| Compound | System | Theory | Remark | Energy of segregation from the same kind of site in bulk RuAl to the most stable site (negative if bound) [eV] |
|---|---|---|---|---|
| B occupying an interstitial site at the CsCl-type RuAl Σ5 (310)/[001] symmetric tilt grain boundary | 1.18 solute atoms per nm² | DFT-r2SCAN | not checked against measurements | -1.36 |